DFT results

HSE06 on r2SCAN geometries run on amorphous In-Ga mixed oxide with a molar In-to-Ga ratio of 1:5, Ga atom (bonded to 4 O and 1 H; to 4 O without the defect; 2.11 Å from the defect) at an O vacancy holding one H (charge -1; as H on metal; the missing O was bonded to 1 In and 2 Ga; nearest metals Ga at 1.3 Å, Ga at 1.8 Å, In at 2.4 Å, Ga at 3.1 Å and Ga at 3.6 Å) (remark: such values missed their lab check; a learned potential made the glass; the structure isn't a minimum in HSE06; it may ionize in a larger cell; metals trap two of the electrons, and in HSE06 such forms are almost never as stable as charge +1) finished: ⁷¹Ga C_Q = -18.1 MHz
HSE06 on r2SCAN geometries run on amorphous Ga-Zn mixed oxide with a molar Ga-to-Zn ratio of 2:1, Ga atom (bonded to 4 O; 2.42 Å from the defect) at interstitial H (charge -1; as a hydroxyl; nearest metals Ga at 2.4 Å, Ga at 2.4 Å, Ga at 2.6 Å, Ga at 2.9 Å and Ga at 3.0 Å) (remark: such values missed their lab check; a learned potential made the glass; metals trap two of the electrons; includes a lasting rearrangement of the glass) finished: ⁷¹Ga C_Q = 14.5 MHz
LAK on r2SCAN geometries run on amorphous multicomponent oxide with In, Ga and Zn cations in a mole ratio of 1:4:1, Ga atom (bonded to 4 O; 3.55 Å from the defect) at an O vacancy (charge 0; the missing O was bonded to 1 In, 2 Ga and 1 Zn; nearest metals Ga at 1.5 Å, Zn at 1.7 Å, Ga at 2.3 Å, In at 2.3 Å and Ga at 3.5 Å) (remark: such values missed their lab check; a learned potential made the glass) finished: ⁷¹Ga C_Q = 13.3 MHz
r²SCAN run on amorphous In-Ga mixed oxide with a molar In-to-Ga ratio of 1:2, Ga atom (bonded to 4 O at 1.82 to 1.91 Å) (the lower in coupling of 2 such), defect-free, quenched sample 3 (remark: such values missed their lab check; a learned potential made the glass) finished: ⁷¹Ga C_Q = -14.4 MHz, electric field gradient asymmetry parameter = 0.88
r²SCAN run on amorphous multicomponent oxide with In, Ga and Zn cations in a mole ratio of 2:3:1, Ga atom (bonded to 4 O; 3.80 Å from the defect) at an O vacancy (charge 0; the missing O was bonded to 2 In and 2 Ga; nearest metals In at 1.9 Å, Ga at 1.9 Å, Ga at 2.4 Å, In at 2.4 Å and In at 3.6 Å) (remark: such values missed their lab check; a learned potential made the glass) finished: ⁷¹Ga C_Q = -30.0 MHz, electric field gradient asymmetry parameter = 0.33
r²SCAN run on amorphous Ga-Zn mixed oxide with a molar Ga-to-Zn ratio of 5:1, Ga atom (with a share of the trapped electrons; neighbours O at 1.86, 1.91 and 1.92 Å; nearest metal Ga at 2.49 Å; 1.53 Å from the defect) at an O vacancy (charge 0; the missing O was bonded to 3 Ga; nearest metals Ga at 1.5 Å, Ga at 1.5 Å, Ga at 2.4 Å, Ga at 2.9 Å and Ga at 3.3 Å) (remark: such values missed their lab check; a learned potential made the glass) finished: ⁷¹Ga C_Q = -18.8 MHz, electric field gradient asymmetry parameter = 0.23